First-principles data

Q: What does AM05 give for In6Ga2P6AsSb in No. 8?
A: The alloy formation enthalpy from the Cm parent compounds In8P6AsSb and Ga8P6AsSb is 6.416 meV per atom.